Computed values

Calculations on a surface Hf atom (bonded to 6 O, and to C of the adsorbate; 1.5 Å below the adsorbate-free surface's top heavy atom) beside intact adsorbed InMe3 on hydroxylated m-HfO2(-111) slab with 2.3 singly coordinated and 2.3 bridge-bonded OH groups per nm² of surface (adsorbed at a surface density of 0.76 × 10¹⁴ per cm²) with r2SCAN on r2SCAN+rVV10 geometries yield a ground-state Bader charge of Hf of 2.62 e and a Bader charge of Hf with the core hole (hole charge included) of 2.71 e.